With revPBE, we obtain for a 2D sheet of GeS (germanium(II) sulfide) an ionization energy of 5.1 eV.
With DFT-PBEsol, we obtain for a 2D sheet of InS (indium(II) sulfide) (ε$_{yy}$ = +1.5%, other strain components zero, y in-plane and ⊥ shortest lattice vector) an ionization energy of 6.3 eV.
Calculations on a 2D sheet of Ga$_5$SbSe$_9$ with LAK (remark: doubtful) yield an ionization energy of 5.9 eV.
With DFT-PBEsol, we obtain for a sheet of WSe2 (-0.5% biaxial strain in its plane) an ionization energy of 5.1 eV.
With DFT-PBE, we obtain for a 2D sheet of ScAsSe$_2$Te (remark: doubtful) an ionization energy of 6.3 eV.
Calculations on a 2D sheet of WMoSe$_3$Te (uniaxial Δa/a$_0$ = +0.75%, with a the shortest lattice vector) with HSE06@PBE (remark: doubtful) yield an ionization energy of 5.4 eV.
Calculations on a 2D sheet of CoIrCl$_6$ (biaxial in-plane strain ε = +2.25%) with DFT-PBE yield an ionization energy of 6.4 eV.
With DFT-PBE, we obtain for a sheet of HfSe2 an ionization energy of 5.6 eV.
Calculations on a 2D sheet of InSe (indium(II) selenide) (biaxial in-plane strain ε = +3%) with PBE0@PBE yield an ionization energy of 6.6 eV.
Calculations on a 2D sheet of CuBiCl$_4$ with DFT-HSE06 yield an ionization energy of 6.2 eV.
Calculations on a sheet of SnHgSe2 with DFT (LDA) (remark: doubtful) yield an ionization energy of 5.6 eV.
Calculations on a sheet of WTe2 with DFT (LDA) yield an ionization energy of 5.0 eV.
Calculations on a 2D sheet of MoS$_2$ (moly disulfide) with revPBE yield an ionization energy of 5.8 eV.
With HSEsol, we obtain for a 2D sheet of CNH$_6$F (remark: doubtful) an ionization energy of 9.0 eV.
With DFT-PBEsol, we obtain for a 2D sheet of ordered GeS$_{0.5}$Se$_{0.5}$ an ionization energy of 4.4 eV.
Calculations on a 2D sheet of ordered GaSe$_{0.5}$S$_{0.5}$ with DFT-r2SCAN yield an ionization energy of 5.7 eV.
Calculations on a 2D sheet of Pt$_3$SSe$_5$ with DFT-HSE06 (remark: doubtful) yield an ionization energy of 6.1 eV.
With PBE0@PBE, we obtain for a 2D sheet of InGaSeTe (remark: doubtful) an ionization energy of 5.6 eV.
Calculations on a sheet of WSSe (+0.8% biaxial strain in its plane) with HSE06@PBE (remark: doubtful) yield an ionization energy of 6.0 eV.
With DFT-r2SCAN, we obtain for a 2D sheet of WSTe (biaxial in-plane strain ε = -0.5%) (remark: doubtful) an ionization energy of 4.4 eV.
With DFT-HSE06, we obtain for a 2D sheet of ordered WSe$_{1.5}$S$_{0.5}$ (biaxial in-plane strain ε = +1%) (remark: doubtful) an ionization energy of 5.8 eV.
Calculations on a 2D sheet of MoSeTe with DFT (LDA) (remark: doubtful) yield an ionization energy of 5.0 eV.
Calculations on a 2D sheet of GaN (gallium mononitride) with DFT-PBEsol yield an ionization energy of 5.4 eV.
With r²SCAN+rVV10, we obtain for a 2D sheet of PbBr$_2$ (plumbous bromide) an ionization energy of 7.3 eV.